First-principles data

Calculations on BaBiSeS [R3m, #160] (at the lattice parameters of CaBiSeS) with r2SCAN yield a mean distance to the nearest neighbour of 2.927 Å and a mean distance from the Ba site to its 6 nearest neighbours of 3.097 Å. Calculations on Ti3SiB [Cmcm] with PBEsol yield a lowest optical phonon at the zone centre (negative if imaginary) of 151.3 cm⁻¹. Calculations on Cr3Sn [Pm-3n, #223] with HSE06 yield a lowest optical phonon at the zone centre (negative if imaginary) of 89.55 cm⁻¹. Calculations on C5H16N2O10P2 [P-1, #2] with DD-PBE0 yield a calculated smallest direct gap of 7.650 eV.